How well do first-principles methods describe TlO3Br (R3m)?

Lattice constant a. Calculations give 6.137 Å with r²SCAN. Experiment gives 6.149 Å (KBrO3 type).